First-principles data

Compound & Symmetry & Theory & Result \\
\hline
Ti2MoFe & Pmma & r2SCAN & electronic density of states at the Fermi level N(E_F) 0.99 per eV per atom \\
CaCrO3 & P-1 & r2SCAN+U & m_e* 5.10 m₀ \\
Sr2MnPt3Sn4 & P-4m2 & r2SCAN & PDOS(E_F) of strontium 4d orbitals per eV per atom of Sr 0.35; PDOS(E_F) of manganese 3d orbitals per eV per atom of Mn 0.43; PDOS(E_F) of platinum 5d orbitals per eV per atom of Pt 0.26; PDOS(E_F) of tin 5s orbitals per eV per atom of Sn 0.038; PDOS(E_F) of tin 5p orbitals per eV per atom of Sn 0.43 \\
Zr3Co2Si4 & C2/m & r2SCAN & principal EFG component V_zz at the Co site 5.16 ×10²¹ V/m²; Co quadrupolar asymmetry parameter η_Q 0.77; Co quadrupolar coupling magnitude 52.4 MHz; highest-frequency Co NQR line 10.5 MHz \\
Rh2MnAl & P4/mmm & r2SCAN & PDOS(E_F) of rhodium 4d orbitals per eV per atom of Rh 0.57; PDOS(E_F) of manganese 3d orbitals per eV per atom of Mn 0.26; PDOS(E_F) of aluminum 3p orbitals per eV per atom of Al 0.15 \\
SrPt5Si3 & Cmcm & r2SCAN & CIELAB lightness L* 76; CIELAB a* (+ red, − green) 2; CIE b* 4; CIELAB chroma 4 \\
CaLa3O4Se3 & Amm2 & r2SCAN & average QTAIM charge of Ca 1.57 e; average QTAIM charge of La 2.04 e; average QTAIM charge of O -1.37 e; average QTAIM charge of Se -0.74 e \\
Y3Rh9Si2Bi3 & P-62m & r2SCAN & d_NN(Rh–Si) 2.42 Å; d_NN(Rh–Bi) 2.77 Å; d_NN(Y–Rh) 2.91 Å \\